Computed values

DFT (PBEsol) gives MnHg2Ga2 [Fmmm] (-3.6% biaxial strain in the (001) plane, other dimensions held) (remark: not the ground state) a net magnetization of 0.20 μB per atom.